| formula | symmetry | functional | nearest neighbours (Zr–Ag) [Å] | nearest neighbours (Zr–Zr) [Å] |
|---|---|---|---|---|
| Zr5Ag | P4/mmm | DFT (r2SCAN) | 3.03 | 3.16 |